First-principles data

According to LAK, Si2TiZr (Pmc2_1) has a DOS within ~0.2 eV of EF of 0.257 states/eV per atom.

At the DFT-PBEsol level, Hf3ZrN2 (Amm2) (at 5 GPa) shows a DOS within ~0.2 eV of EF of 0.427 states/eV per atom.

According to SCAN, MoW (Cmm2) has a DOS within ~0.2 eV of EF of 0.486 states/eV per atom.

According to DFT-PBE, CNNb2 (P4/mmm) has a DOS within ~0.2 eV of EF of 0.431 states/eV per atom, an avg. Fermi velocity vF of 8.092 10⁵ m/s, a G_Hill of 177.4 GPa, a Hill-averaged Young's modulus of 445.8 GPa, a second-order elastic constant C11 of 525.9 GPa and a second-order elastic constant C12 of 252.6 GPa.

According to DFT-PBE, AsGaInSb (R3m) has a DOS within ~0.2 eV of EF of 0.057 states/eV per atom.

At the DFT-PBE level, AsIn2N (R3m) shows a DOS within ~0.2 eV of EF of 0.203 states/eV per atom and an avg. Fermi velocity vF of 3.433 10⁵ m/s.

At the LDA (VWN) level, C40 Si2Ta (P6_222) shows a DOS within ~0.2 eV of EF of 0.367 states/eV per atom.

At the AM05 level, cubic perovskite BaMoO3 shows a DOS within ~0.2 eV of EF of 0.365 states/eV per atom.

According to DFT-PBEsol, Br3CuPRb4 (P-6m2) (at 1 gigapascals) has a DOS within ~0.2 eV of EF of 0.228 states/eV per atom, a spin polarization P close to the Fermi level of 8.80 % and a maximum spin magnetic moment on a single atom of 0.051 μ_B.

According to DFT (LDA), CrFeI4 (Cm) has a DOS within ~0.2 eV of EF of 1.191 states/eV per atom, a spin polarization P close to the Fermi level of -18.97 % and a maximum spin magnetic moment on a single atom of 3.561 μ_B.

At the DFT-PBE level, AlCoTa (Cmmm) shows a DOS within ~0.2 eV of EF of 0.783 states/eV per atom.

At the PBE+D3(BJ) level, MoS4Zr (P-6m2) (uniaxially strained by -1.6% along [0001]) (remark: doubtful) shows a DOS within ~0.2 eV of EF of 0.183 states/eV per atom.

According to DFT (LDA), CuTi2W2 (Cm) (uniaxially strained by +1% along [010]) has a DOS within ~0.2 eV of EF of 1.017 states/eV per atom.

At the DFT-PBEsol level, a sheet of SnWS4 shows a DOS within ~0.2 eV of EF of 0.335 states/eV per atom.

At the DFT-PBEsol level, O6Ru2SrZr (Fm-3m) shows a DOS within ~0.2 eV of EF of 0.737 states/eV per atom, a spin polarization P close to the Fermi level of -51.48 % and a maximum spin magnetic moment on a single atom of 0.518 μ_B.

According to DFT-PBE, Cd5S4Se (I4/mmm) (remark: doubtful) has a DOS within ~0.2 eV of EF of 0.054 states/eV per atom.

According to WC, a two-dimensional (2D) nanosheet of MoReS4 has a DOS within ~0.2 eV of EF of 0.546 states/eV per atom.

At the rev-vdW-DF2 level, a two-dimensional (2D) nanosheet of MoSeTaTe3 shows a DOS within ~0.2 eV of EF of 0.762 states/eV per atom.

According to DFT-PBE, Ca2O6RuTa (P4/mmm) has a DOS within ~0.2 eV of EF of 0.255 states/eV per atom, a spin polarization P close to the Fermi level of -45.56 % and a maximum spin magnetic moment on a single atom of 0.769 μ_B.

According to DFT-PBEsol, Mo3NbW (Fmm2) has a DOS within ~0.2 eV of EF of 0.504 states/eV per atom.

According to DFT (r2SCAN), NiAs-type TeTi (P6_3/mmc) has a DOS within ~0.2 eV of EF of 0.674 states/eV per atom.

According to rev-vdW-DF2, GaHg (P2_13) (lattice fixed to that of AgHg) has a DOS within ~0.2 eV of EF of 0.410 states/eV per atom.

At the rev-vdW-DF2 level, Mn3Ni3AsP2 (P-6) (+1.2% biaxial strain in the (0001) plane) shows a DOS within ~0.2 eV of EF of 0.669 states/eV per atom, a spin polarization P close to the Fermi level of -64.73 % and a maximum spin magnetic moment on a single atom of 2.304 μ_B.

At the DFT-PBEsol level, Ge4PtTi3 (Pm) shows a DOS within ~0.2 eV of EF of 0.510 states/eV per atom.

At the RPBE level, C2Co3Ni (Pm) (under biaxial strain of -1.2% in the (001) plane) shows a DOS within ~0.2 eV of EF of 0.692 states/eV per atom, a ΔE vs. the undeformed cell of 2.647 meV/atom and an average of the two in-plane principal stresses (tension taken as positive) of -3.688 GPa.

According to WC, C4VZr3 (Pm-3m) (under biaxial strain of -1% in the (110) plane) has a DOS within ~0.2 eV of EF of 0.345 states/eV per atom.

At the DFT (LDA) level, Fe3Ni3Pt (R3m) (under biaxial strain of +1.2% in the (0001) plane) shows a DOS within ~0.2 eV of EF of 1.039 states/eV per atom, a spin polarization P close to the Fermi level of -65.76 % and a maximum spin magnetic moment on a single atom of 2.748 μ_B.

According to SCAN, AlTaN2O (Fmmm) (remark: doubtful) has a DOS within ~0.2 eV of EF of 0.018 states/eV per atom.

According to DFT-PBE, Co3Ru (R-3m) has a DOS within ~0.2 eV of EF of 1.345 states/eV per atom, an avg. Fermi velocity vF of 3.026 10⁵ m/s, a spin polarization P close to the Fermi level of -34.79 % and a maximum spin magnetic moment on a single atom of 1.694 μ_B.

At the DFT-PBE level, AgCuPtTa (Pmmm) (remark: doubtful) shows a DOS within ~0.2 eV of EF of 0.702 states/eV per atom and an avg. Fermi velocity vF of 3.702 10⁵ m/s.

According to DFT (LDA), orthorhombic SnTi3 (uniaxially strained by +2% along [010]) has a DOS within ~0.2 eV of EF of 0.915 states/eV per atom, a ΔE vs. the undeformed cell of 3.062 meV/atom and a σ_uniaxial (tensile > 0) of 2.909 GPa.

According to LAK, AlCNb2 MAX phase (P6_3/mmc) has a DOS within ~0.2 eV of EF of 0.350 states/eV per atom.